Computed values

Formula, Symmetry, Case, Functional, Remark, Result
Cu2WS2Se2, P2, -, PBE+D3(BJ), without LO-TO splitting, maximum zone-center phonon frequency (no LO-TO splitting) 438 cm⁻¹
IrCuAl3 intermetallic, P3m1, "(11-20) face, t_film = 8.4 Å", revPBE, doubtful: it includes the strain energy of another functional's geometry, surface energy σ 1.53 J/m2